(101) surface of α-cristobalite SiO<sub>2</sub> with an areal chlorine density of 4.9 nm⁻², HfCl4 adsorbed, 1.63 nm² cell; ωB97M-V//r2SCAN+rVV10 (remark: not checked against measurements); ΔE<sub>ads</sub> for the molecularly adsorbed state (negative = stable): -0.44 eV
bare Ru(0001) surface, tetrakis(dimethylamido)hafnium adsorbed on a full inhibitor layer of hexafluoroacetylacetone (enol) (bound by Hhfac → C5HO2F6* + ½ H2; 2.5 per nm²), 1.57 nm² cell; rev-vdW-DF2//r2SCAN+rVV10 (remark: not checked against measurements); ΔE<sub>ads</sub> for the molecularly adsorbed state (negative = stable): -0.73 eV
amorphous Al2O3 with 7.2 OH per nm², (ethylcyclopentadienyl)(pyrrolyl)ruthenium adsorbed, 1.11 nm² cell; optB88-vdW//r2SCAN+rVV10 (remark: not checked against measurements; one patch of a glass that a learned potential made; the slab has a lower form); ΔE<sub>ads</sub> for the molecularly adsorbed state (negative = stable): -2.18 eV
bare W(110) surface, tricarbonyl(trimethylenemethane)ruthenium adsorbed on a full inhibitor layer of trimethoxy(propyl)silane (bound by Si(nPr)(OMe)3 → SiC5H13O2* + CH2O* + ½ H2; 2.0 per nm²), 1.48 nm² cell; r2SCAN+rVV10 (remark: not checked against measurements); ΔE<sub>ads</sub> for the molecularly adsorbed state (negative = stable): -0.68 eV
a-HfO<sub>2</sub> with an OH site density of 6.7 sites/nm², methoxo(methyl)bis(methylcyclopentadienyl)hafnium adsorbed on a full inhibitor layer of acetylacetone (enol) (bound by Hacac + OH* → C5H7O2* + H2O; 3.3 per nm²), less one molecule per cell,, 1.19 nm² cell; HSE06-D3(BJ)//r2SCAN+rVV10 (remark: not checked against measurements; one patch of a glass that a learned potential made); ΔE<sub>ads</sub> for the molecularly adsorbed state (negative = stable): -0.93 eV
NH<sub>2</sub>/NH-terminated amorphous Si<sub>3</sub>N<sub>4</sub> (4.3 NH<sub>2</sub>/nm², 4.3 NH/nm²), MoO2Cl2 adsorbed on a full inhibitor layer of trichloro(propyl)silane (bound by Si(nPr)Cl3 + H* → SiC3H7Cl2* + HCl; 2.6 per nm²), 1.16 nm² cell; r2SCAN+rVV10 (remark: not checked against measurements; one patch of a glass that a learned potential made; the slab has a lower form); ΔE<sub>ads</sub> for the molecularly adsorbed state (negative = stable): -0.56 eV
bare Cu(111), (ethylcyclopentadienyl)(pyrrolyl)ruthenium adsorbed, 0.88 nm² cell; r2SCAN+rVV10 (remark: a lower, reacted state exists; crowded by its periodic images); ΔE<sub>ads</sub> for the molecularly adsorbed state (negative = stable): -1.60 eV
bare TiN(100), HfCl4 adsorbed on a full inhibitor layer of aniline (bound by aniline → C6H6N* + ½ H2; 4.5 per nm²), less one molecule per cell,, 1.78 nm² cell; optB88-vdW//r2SCAN+rVV10 (remark: not checked against measurements); ΔE<sub>ads</sub> for the molecularly adsorbed state (negative = stable): -0.74 eV
bare Mo(110) surface, trimethylindium adsorbed on a full inhibitor layer of (dimethylamino)trimethylsilane (bound by SiMe3(NMe2) → SiC5H14N* + ½ H2; 2.0 per nm²), 1.54 nm² cell; r2SCAN+rVV10 (remark: not checked against measurements); ΔE<sub>ads</sub> for the molecularly adsorbed state (negative = stable): -0.51 eV